crystal, symmetry, system, theory, remark, result
"unsaturated bond on a Si atom bonded to three C atoms, close to the interface of SiO2 on the polar faces of 4H-SiC, model 2", -, "in the 4H-SiC, 0.8 Å away from interface 1 with SiO2, Si face (0001)", HSE, one site in one model; this method failed its lab check, "thermodynamic charge-state transition energy (0/-1) measured from the valence band top of amorphous SiO2 5.16 eV; EC − Et (0/-1, a-SiO2) 2.31 eV"
theta-Al2O3, C2/m, "Si on Al's site next to interstitial H, in its lowest form at each charge", DD-r2SCAN, the pair may not be bound; not checked against measurements, "relaxation volume of the defect with charge +2, electron chemical potential at the VBM 1.3 Å3; charge-state +2 relaxation volume, Fermi level pinned to the conduction band edge 15.8 Å3; strain derivative of the defect formation energy, dE_f/dε, for biaxial tension in the (001) plane, q = +2, EF at the VBM -64 meV/%; ∂E_form/∂ε for [100] uniaxial loading with free lateral relaxation, tensile strain positive, charge +2, Fermi energy at the VBM -40 meV/%"